First-principles data

Q: What does r2SCAN give for Sr3Pt4Ga2 [C2/m]?
A: The principal component of the electric field gradient at the gallium site is 5.94 ×10²¹ V/m², the gallium electric field gradient (EFG) asymmetry parameter is 0.63, the Ga quadrupolar coupling magnitude is 24.6 MHz and the highest zero-field quadrupole resonance frequency of the Ga nuclei is 13.1 MHz.

Task: estimate the r2SCAN result for NaEr(PO4)F [C2/m].
Answer: principal component of the electric field gradient at the sodium site 0.69 ×10²¹ V/m², sodium electric field gradient (EFG) asymmetry parameter 0.07, Na quadrupolar coupling magnitude 1.73 MHz, highest zero-field quadrupole resonance frequency of the Na nuclei 0.863 MHz, principal component of the electric field gradient at the phosphorus site 1.11 ×10²¹ V/m² and phosphorus electric field gradient (EFG) asymmetry parameter 0.66

Task: estimate the r2SCAN result for CaScSi3O8(OH) [P-1].
Answer: principal component of the electric field gradient at the calcium site 3.81 ×10²¹ V/m², calcium electric field gradient (EFG) asymmetry parameter 0.97, Ca quadrupolar coupling magnitude 3.75 MHz, highest zero-field quadrupole resonance frequency of the Ca nuclei 0.723 MHz, principal component of the electric field gradient at the scandium site 1.78 ×10²¹ V/m² and scandium electric field gradient (EFG) asymmetry parameter 0.92

Q: What does r²SCAN+rVV10 give for ZnPt(NH₃)₄(C₂O₄)₂·4H₂O [Immm]?
A: The principal component of the electric field gradient at the nitrogen site is -2.24 ×10²¹ V/m², the nitrogen electric field gradient (EFG) asymmetry parameter is 0.24, the N quadrupolar coupling magnitude is 1.11 MHz, the highest zero-field quadrupole resonance frequency of the N nuclei is 0.896 MHz, the principal component of the electric field gradient at the zinc site is 3.26 ×10²¹ V/m² and the zinc electric field gradient (EFG) asymmetry parameter is 0.16.

Task: estimate the r2SCAN result for AgCuAl₂S₄ [I4̄2m].
Answer: principal component of the electric field gradient at the silver site -3.99 ×10²¹ V/m², silver electric field gradient (EFG) asymmetry parameter 0.00, principal component of the electric field gradient at the copper site -3.05 ×10²¹ V/m², copper electric field gradient (EFG) asymmetry parameter 0.00, Cu quadrupolar coupling magnitude 16.2 MHz and highest zero-field quadrupole resonance frequency of the Cu nuclei 8.10 MHz

Task: estimate the r2SCAN result for Nb₄Ru [C2/m].
Answer: principal component of the electric field gradient at the ruthenium site -1.34 ×10²¹ V/m², ruthenium electric field gradient (EFG) asymmetry parameter 0.60, Ru quadrupolar coupling magnitude 14.9 MHz and highest zero-field quadrupole resonance frequency of the Ru nuclei 4.20 MHz

Q: What does r2SCAN give for FeNiRh₂ [I4/mmm]?
A: The principal component of the electric field gradient at the rhodium site is 3.07 ×10²¹ V/m² and the rhodium electric field gradient (EFG) asymmetry parameter is 0.40.

Q: What does r²SCAN+rVV10 give for LiCdSBr [P3m1]?
A: The principal component of the electric field gradient at the lithium site is -0.096 ×10²¹ V/m², the lithium electric field gradient (EFG) asymmetry parameter is 0.00, the Li quadrupolar coupling magnitude is 0.093 MHz, the highest zero-field quadrupole resonance frequency of the Li nuclei is 0.047 MHz, the principal component of the electric field gradient at the cadmium site is 12.8 ×10²¹ V/m² and the cadmium electric field gradient (EFG) asymmetry parameter is 0.00.

Q: What does r2SCAN give for LaRh₂O₅ [Pnma]?
A: The principal component of the electric field gradient at the lanthanum site is 8.19 ×10²¹ V/m², the lanthanum electric field gradient (EFG) asymmetry parameter is 0.70, the La quadrupolar coupling magnitude is 40.8 MHz, the highest zero-field quadrupole resonance frequency of the La nuclei is 8.29 MHz, the principal component of the electric field gradient at the rhodium site is -4.23 ×10²¹ V/m² and the rhodium electric field gradient (EFG) asymmetry parameter is 0.72.

Task: estimate the r2SCAN result for HfAu₄Zn₅ [P4/mmm].
Answer: principal component of the electric field gradient at the hafnium site 11.4 ×10²¹ V/m², hafnium electric field gradient (EFG) asymmetry parameter 0.00, Hf quadrupolar coupling magnitude 930 MHz and highest zero-field quadrupole resonance frequency of the Hf nuclei 199 MHz

Task: estimate the r²SCAN+rVV10 result for InGe₆Se₈ [R3̄].
Answer: principal component of the electric field gradient at the indium site 2.48 ×10²¹ V/m², indium electric field gradient (EFG) asymmetry parameter 0.00, In quadrupolar coupling magnitude 46.4 MHz, highest zero-field quadrupole resonance frequency of the In nuclei 7.73 MHz, principal component of the electric field gradient at the germanium site -5.85 ×10²¹ V/m² and germanium electric field gradient (EFG) asymmetry parameter 0.45

Q: What does r2SCAN give for Sc₄Ta₂C₃S₃ [C2/c]?
A: The principal component of the electric field gradient at the tantalum site is 14.4 ×10²¹ V/m², the tantalum electric field gradient (EFG) asymmetry parameter is 0.29, the Ta quadrupolar coupling magnitude is 1105 MHz and the highest zero-field quadrupole resonance frequency of the Ta nuclei is 235 MHz.

Q: What does r²SCAN+rVV10 give for RbMg₄BiSb₂ [P4/mmm]?
A: The principal component of the electric field gradient at the antimony site is -0.52 ×10²¹ V/m², the antimony electric field gradient (EFG) asymmetry parameter is 0.00, the Sb quadrupolar coupling magnitude is 6.87 MHz and the highest zero-field quadrupole resonance frequency of the Sb nuclei is 2.06 MHz.

Task: estimate the r²SCAN+U result for NiSb2O6 [P42/mnm].
Answer: principal component of the electric field gradient at the nickel site -1.65 ×10²¹ V/m², nickel electric field gradient (EFG) asymmetry parameter 0.04, Ni quadrupolar coupling magnitude 6.46 MHz, highest zero-field quadrupole resonance frequency of the Ni nuclei 3.23 MHz, principal component of the electric field gradient at the antimony site -4.50 ×10²¹ V/m² and antimony electric field gradient (EFG) asymmetry parameter 0.20

Q: What does r²SCAN+rVV10 give for Na₂CaZrSe₄ [P2/m]?
A: The principal component of the electric field gradient at the calcium site is 0.72 ×10²¹ V/m², the calcium electric field gradient (EFG) asymmetry parameter is 0.76, the Ca quadrupolar coupling magnitude is 0.714 MHz, the highest zero-field quadrupole resonance frequency of the Ca nuclei is 0.144 MHz, the principal component of the electric field gradient at the zirconium site is -6.19 ×10²¹ V/m² and the zirconium electric field gradient (EFG) asymmetry parameter is 0.09.

Q: What does r2SCAN give for lanthanum aluminum germanide [I4₁md]?
A: The principal component of the electric field gradient at the lanthanum site is 1.81 ×10²¹ V/m², the lanthanum electric field gradient (EFG) asymmetry parameter is 0.80, the La quadrupolar coupling magnitude is 9.02 MHz, the highest zero-field quadrupole resonance frequency of the La nuclei is 1.80 MHz, the principal component of the electric field gradient at the aluminum site is -0.87 ×10²¹ V/m² and the aluminum electric field gradient (EFG) asymmetry parameter is 0.43.